At the PET-OMAD-S (machine-learned potential) level, In2AsN (space group P4/mmm) shows an enthalpy of mixing ΔH_mix from the Fm-3m end members InN and InAs of 448.8 meV atom⁻¹.